First-principles data

r2SCAN gives tetragonal ReAl2 (No. 139) a largest atomic magnetic moment of 0.50 μ_B, a μ_0M_s of 0.23 T, a magnitude of the spin polarisation P at the Fermi energy of 54 % and an energy of the lowest non-ferromagnetic order relative to the ferromagnetic state of 30 meV per magnetic atom. r2SCAN predicts that ThCuSi (P63/mmc) has a largest atomic magnetic moment of 0.15 μ_B, a μ_0M_s of 0.09 T, a magnitude of the spin polarisation P at the Fermi energy of 51 % and an energy of the lowest non-ferromagnetic order relative to the ferromagnetic state of 10 meV per magnetic atom. r2SCAN+rVV10 predicts that cubic Ca2NiPd (No. 225) has a largest atomic magnetic moment of 0.41 μ_B, a μ_0M_s of 0.00 T, a magnitude of the spin polarisation P at the Fermi energy of 0.0 % and an energy of the lowest non-ferromagnetic order relative to the ferromagnetic state of -6 meV per magnetic atom. r2SCAN gives orthorhombic U3Fe4Ge4 (No. 71) a largest atomic magnetic moment of 2.69 μ_B, a μ_0M_s of 0.14 T and a magnitude of the spin polarisation P at the Fermi energy of 57 %. r2SCAN+rVV10 gives tetragonal LaLuSi (No. 139) a largest atomic magnetic moment of 0.27 μ_B, a μ_0M_s of 0.13 T and a magnitude of the spin polarisation P at the Fermi energy of 36 %. r2SCAN+rVV10 gives trigonal Na2Ca2Eu (No. 164) (remark: the magnetic order is undecided) a largest atomic magnetic moment of 7.35 μ_B, a μ_0M_s of 0.00 T, a magnitude of the spin polarisation P at the Fermi energy of 0.0 % and an energy of the lowest non-ferromagnetic order relative to the ferromagnetic state of 0.0 meV per magnetic atom. r2SCAN predicts that orthorhombic CoRhGe (No. 62) has a largest atomic magnetic moment of 1.30 μ_B, a μ_0M_s of 0.45 T, a magnitude of the spin polarisation P at the Fermi energy of 67 % and an energy of the lowest non-ferromagnetic order relative to the ferromagnetic state of 13 meV per magnetic atom. r2SCAN gives cubic Rh2VSn (No. 225) a largest atomic magnetic moment of 1.87 μ_B, a μ_0M_s of 0.56 T, a magnitude of the spin polarisation P at the Fermi energy of 59 % and an energy of the lowest non-ferromagnetic order relative to the ferromagnetic state of 72 meV per magnetic atom.